Simulation summary

* bixbyite In2O3, chromium at the indium position, most stable configuration of each charge state: DD-r2SCAN (remark: the supercell may bias an open shell's anisotropy; not checked against measurements) lowest principal value of the elastic dipole (positive if it expands the crystal) (charge +1, Fermi level at the valence band top) -11.9 eV, middle principal value of the elastic dipole (positive if it expands the crystal) (charge +1, Fermi level at the valence band top) -11.6 eV, highest principal value of the elastic dipole (positive if it expands the crystal) (charge +1, Fermi level at the valence band top) -10.9 eV
* wurtzite AlN (space group P63mc), Hf on Al's site next to a vacancy of Al, in its lowest form at each charge: DD-r2SCAN (remark: not checked against measurements) lowest principal value of the elastic dipole (positive if it expands the crystal) (charge 0) 2.7 eV, middle principal value of the elastic dipole (positive if it expands the crystal) (charge 0) 19.6 eV, highest principal value of the elastic dipole (positive if it expands the crystal) (charge 0) 19.7 eV
* α-quartz SiO2 (space group P3221, no. 154), silicon vacancy paired with fluorine at the oxygen position, most stable configuration of each charge state: hybrid DFT (HSE06) (remark: depends on the cell's size; not checked against measurements) lowest principal value of the elastic dipole (positive if it expands the crystal) (charge -1, Fermi level at the valence band top) -16.0 eV, middle principal value of the elastic dipole (positive if it expands the crystal) (charge -1, Fermi level at the valence band top) 4.6 eV, highest principal value of the elastic dipole (positive if it expands the crystal) (charge -1, Fermi level at the valence band top) 8.2 eV
* monoclinic HfO2 (space group P21/c, no. 14), carbon at the oxygen position paired with carbon at the oxygen position, most stable configuration of each charge state: DD-r2SCAN (remark: the supercell may bias an open shell's anisotropy; not checked against measurements) lowest principal value of the elastic dipole (positive if it expands the crystal) (charge +1, Fermi level at the valence band top) -2.2 eV, middle principal value of the elastic dipole (positive if it expands the crystal) (charge +1, Fermi level at the valence band top) 1.3 eV, highest principal value of the elastic dipole (positive if it expands the crystal) (charge +1, Fermi level at the valence band top) 8.3 eV
* GaN, germanium at the nitrogen position, most stable configuration of each charge state: hybrid DFT (HSE06) (remark: not checked against measurements) lowest principal value of the elastic dipole (positive if it expands the crystal) (charge 0) 17.7 eV, middle principal value of the elastic dipole (positive if it expands the crystal) (charge 0) 24.2 eV, highest principal value of the elastic dipole (positive if it expands the crystal) (charge 0) 26.3 eV
* 3C-SiC (space group F-43m), O on C's site next to O on C's site, in its lowest form at each charge: DFT (r2SCAN) (remark: the pair may not be bound; not checked against measurements) lowest principal value of the elastic dipole (positive if it expands the crystal) (charge +4, Fermi level at the valence band top) -2.2 eV, middle principal value of the elastic dipole (positive if it expands the crystal) (charge +4, Fermi level at the valence band top) -1.2 eV, highest principal value of the elastic dipole (positive if it expands the crystal) (charge +4, Fermi level at the valence band top) 2.8 eV
* C (space group Fd-3m), Ni on C's site, in its lowest form at each charge: DFT (r2SCAN) (remark: the spin is unsure) lowest principal value of the elastic dipole (positive if it expands the crystal) (charge 0) 14.5 eV, middle principal value of the elastic dipole (positive if it expands the crystal) (charge 0) 27.7 eV, highest principal value of the elastic dipole (positive if it expands the crystal) (charge 0) 27.7 eV
* cubic Y2O3, aluminum at the yttrium position, most stable configuration of each charge state: hybrid DFT (HSE06) (remark: the supercell may bias an open shell's anisotropy; not checked against measurements) lowest principal value of the elastic dipole (positive if it expands the crystal) (charge +1, Fermi level at the valence band top) -12.4 eV, middle principal value of the elastic dipole (positive if it expands the crystal) (charge +1, Fermi level at the valence band top) -11.1 eV, highest principal value of the elastic dipole (positive if it expands the crystal) (charge +1, Fermi level at the valence band top) -8.0 eV
* monoclinic Ga2O3, gallium vacancy paired with indium at the gallium position, most stable configuration of each charge state: hybrid DFT (HSE06) (remark: the supercell may bias an open shell's anisotropy; not checked against measurements) lowest principal value of the elastic dipole (positive if it expands the crystal) (charge -2, Fermi level at the valence band top) -3.1 eV, middle principal value of the elastic dipole (positive if it expands the crystal) (charge -2, Fermi level at the valence band top) 13.2 eV, highest principal value of the elastic dipole (positive if it expands the crystal) (charge -2, Fermi level at the valence band top) 17.6 eV
* rocksalt ZrN, nitrogen vacancy paired with phosphorus at the nitrogen position, at the lowest point of the migration energy curve: RPBE (remark: not checked against measurements) lowest principal value of the elastic dipole (positive if it expands the crystal) 16.6 eV, middle principal value of the elastic dipole (positive if it expands the crystal) 19.5 eV, highest principal value of the elastic dipole (positive if it expands the crystal) 19.5 eV
* monoclinic ZrO2 (space group P21/c), Hf on Zr's site next to a vacancy of Zr, in the lowest form on its migration path: hybrid DFT (HSE06) (remark: a rival form or path lies close; not checked against measurements) lowest principal value of the elastic dipole (positive if it expands the crystal) (charge -4, Fermi level at the valence band top) -1.6 eV, middle principal value of the elastic dipole (positive if it expands the crystal) (charge -4, Fermi level at the valence band top) 9.3 eV, highest principal value of the elastic dipole (positive if it expands the crystal) (charge -4, Fermi level at the valence band top) 20.9 eV
* L12 Al3Sc (space group Pm-3m, no. 221), antimony at the aluminum position: RPBE (remark: not checked against measurements) lowest principal value of the elastic dipole (positive if it expands the crystal) 4.8 eV, middle principal value of the elastic dipole (positive if it expands the crystal) 4.8 eV, highest principal value of the elastic dipole (positive if it expands the crystal) 4.9 eV